Li5TlB4 in Pmm2 / anisotropic Eliashberg theory in r2SCAN / Tc within anisotropic Migdal-Eliashberg theory at the r2SCAN level: 33.5 K
intermetallic Ti₂Nb₈Cu in I4/mmm / anisotropic Eliashberg theory in r2SCAN / Tc within anisotropic Migdal-Eliashberg theory at the r2SCAN level: 12.8 K
titanium vanadium molybdenum boride TiVMoB₂ in Pmc2₁ / anisotropic Eliashberg theory in r2SCAN / Tc within anisotropic Migdal-Eliashberg theory at the r2SCAN level: 0.0 K
Y₂B₃C₂ in Cmmm / anisotropic Eliashberg theory in r2SCAN / Tc within anisotropic Migdal-Eliashberg theory at the r2SCAN level: 3.8 K
magnesium iridium antimonide MgIrSb in F4̄3m / anisotropic Eliashberg theory in r2SCAN / Tc within anisotropic Migdal-Eliashberg theory at the r2SCAN level: 1.6 K
intermetallic TcBe₂ in Fd3̄m / anisotropic Eliashberg theory in r2SCAN / Tc within anisotropic Migdal-Eliashberg theory at the r2SCAN level: 1.8 K
strontium ruthenium rhodium boride Sr₂Ru₂Rh₃B₄ in Fmmm / anisotropic Eliashberg theory in r2SCAN / Tc within anisotropic Migdal-Eliashberg theory at the r2SCAN level: 3.3 K
intermetallic AgCdAl₈ in R3m / anisotropic Eliashberg theory in r2SCAN / Tc within anisotropic Migdal-Eliashberg theory at the r2SCAN level: 0.3 K
lanthanum platinum silicide LaPt₃Si in P4mm / anisotropic Eliashberg theory in r2SCAN / Tc within anisotropic Migdal-Eliashberg theory at the r2SCAN level: 1.7 K [observed: superconducting temperature 0.6 K]
intermetallic Sr₄NiPdCu₂ in P6̄m2 / anisotropic Eliashberg theory in r2SCAN / Tc within anisotropic Migdal-Eliashberg theory at the r2SCAN level: 0.0 K
ZrInH in P-6m2 / anisotropic Eliashberg theory in r2SCAN / Tc within anisotropic Migdal-Eliashberg theory at the r2SCAN level: 0.2 K
Mg₃GeN in Pm3̄m / anisotropic Eliashberg theory in r2SCAN / Tc within anisotropic Migdal-Eliashberg theory at the r2SCAN level: 3.2 K
LiAl3 in I4/mmm / anisotropic Eliashberg theory in r2SCAN / Tc within anisotropic Migdal-Eliashberg theory at the r2SCAN level: 1.7 K
LiZrRuSn in F-43m / anisotropic Eliashberg theory in r2SCAN / Tc within anisotropic Migdal-Eliashberg theory at the r2SCAN level: 10.5 K
KLaRu4P4 in P4/mmm / anisotropic Eliashberg theory in r2SCAN / Tc within anisotropic Migdal-Eliashberg theory at the r2SCAN level: 0.0 K
intermetallic CuBe₃ in I4/mmm / anisotropic Eliashberg theory in r2SCAN / Tc within anisotropic Migdal-Eliashberg theory at the r2SCAN level: 0.3 K
ThSi2 in P6/mmm / anisotropic Eliashberg theory in r2SCAN / Tc within anisotropic Migdal-Eliashberg theory at the r2SCAN level: 0.7 K [observed: superconducting temperature 2.4 K (β)]
intermetallic SrPtBi in Pnma / anisotropic Eliashberg theory in r2SCAN / Tc within anisotropic Migdal-Eliashberg theory at the r2SCAN level: 0.4 K
yttrium aluminum silicide YAlSi₂ in P3̄m1 / anisotropic Eliashberg theory in r2SCAN / Tc within anisotropic Migdal-Eliashberg theory at the r2SCAN level: 0.3 K
yttrium hydride Y₂H₃ in P4₂/mcm / anisotropic Eliashberg theory in r2SCAN / Tc within anisotropic Migdal-Eliashberg theory at the r2SCAN level: 0.6 K
intermetallic PtCuBe₂ in P4/mmm / anisotropic Eliashberg theory in r2SCAN / Tc within anisotropic Migdal-Eliashberg theory at the r2SCAN level: 3.1 K
hafnium molybdenum rhenium germanide Hf₃Mo₂ReGe₃ in Amm2 / anisotropic Eliashberg theory in r2SCAN / Tc within anisotropic Migdal-Eliashberg theory at the r2SCAN level: 10.7 K
technetium rhodium silicide Tc₂RhSi₂ in I4/mmm / anisotropic Eliashberg theory in r2SCAN / Tc within anisotropic Migdal-Eliashberg theory at the r2SCAN level: 8.0 K